DFT results

At the r2SCAN level, Ca2Au3Bi [P6/mmm, no. 191] (remark: doubtful) shows a density of states within about 0.4 eV of the Fermi level of 0.345 states/eV per atom.

At the HSE06 level, the point defect V_Cu[0] (next to 8 Cu, 2 Pd and 2 Pt) in PtPdCu6 [P4/mmm, no. 123] (32-atom cell) shows a density of states within about 0.4 eV of the Fermi level of 0.244 states/eV per atom.

At the vdW-DF-C09 level, the point defect Ga_Si (next to 1 Si, 5 Ti and 3 Zr) in Zr2Ti3Si4 [P21/c, no. 14] (1 in 16) shows a density of states within about 0.4 eV of the Fermi level of 0.656 states/eV per atom.

According to HSE06, SrRuFeGe2 [I-4m2, no. 119] has a density of states within about 0.4 eV of the Fermi level of 0.303 states/eV per atom, a spin polarisation near the Fermi level of 19.28 % and a largest spin moment on one atom of 3.027 μB.

According to rev-vdW-DF2, the point defect V_Pt[0] in MgScRhPt [F-43m, no. 216] (32-atom cell) has a density of states within about 0.4 eV of the Fermi level of 0.455 states/eV per atom.

According to r2SCAN, Ca2Ru3CoB4 [P-4m2] has a density of states within about 0.4 eV of the Fermi level of 0.422 states/eV per atom.

At the r²SCAN+D3(BJ) level, the point defect Se_Pt[0] in 1T-PtSe2 [P-3m1, no. 164] (27-atom cell) (remark: doubtful) shows a density of states within about 0.4 eV of the Fermi level of 0.237 states/eV per atom.

According to optB86b-vdW, the point defect V_B[0] in Zr2MoB6 [P6/mmm, no. 191] (27-atom cell) has a density of states within about 0.4 eV of the Fermi level of 0.295 states/eV per atom.

At the PBEsol level, the point defect B_i[0] in SrNi3Si2 [P63/mmc, no. 194] (36-atom cell) shows a density of states within about 0.4 eV of the Fermi level of 0.505 states/eV per atom.

At the r2SCAN level, Re3PtFe4 [Fmm2, no. 42] shows a density of states within about 0.4 eV of the Fermi level of 0.921 states/eV per atom.

According to optPBE-vdW, the point defect Pt_Ni in Ru3NiAl4 [I4/mmm, no. 139] (1 in 4) has a density of states within about 0.4 eV of the Fermi level of 0.442 states/eV per atom.

According to PBEsol, the point defect Cr_Ir in Sc2Ir2O7 [Fd-3m, no. 227] (1 in 8) has a density of states within about 0.4 eV of the Fermi level of 0.471 states/eV per atom, a spin polarisation near the Fermi level of 14.13 %, a net spin moment of the cell of 0.385 μB and a largest spin moment on one atom of 1.891 μB.